When a H_i center in Ag6SiO4(SO4) in I4_1/amd is calculated with the study of a defect in HSE06 (with r²SCAN's lattice and size correction), the E_f(H_i⁺, E_F = E_VBM) from HSE06 referenced to H2(g) is -0.05 eV.
When In2Se2S in I41md is calculated with HSEsol, the mean atomic volume is 33 Å³/atom.
We ran the RPA on formation and cohesion (on r²SCAN's orbitals) on irarsite (IrAsS) in P2_13 (remark: from grey As) and found that its random-phase-approximation (RPA) formation energy is -0.68 eV atom⁻¹.
When CaAg2SiS4 in I222 is calculated with DFT-r2SCAN (remark: no self-trapped carrier was found), the self-trapping energy E_ST of a hole is 0.00 eV.
We ran DFT-r2SCAN on Ca2Rh12Si7 in P-6 and found that its B_0 is 194 GPa.
We ran the study of doping limits (r²SCAN+rVV10, against HSE06's band edges) on Ba2YGaTe5 (barium yttrium gallium telluride) in Cmc2_1 and found that its n-type doping limit below the CBM is -0.46 eV, its E_pin(p-type) − E_VBM is 0.05 eV and its larger of the n-type and p-type doping limits is 0.05 eV.
When La2NiGa intermetallic in P2_1/m is calculated with revTPSS, the ΔE_f is -0.4 eV atom⁻¹.
We ran r²SCAN, against HSE06's band edges on Mg on Ge's site in pyrite-type GeN2 in Pa-3 and found that its deepest defect energy level (above the VBM or below the CBM, whichever is closer) is 0.25 eV.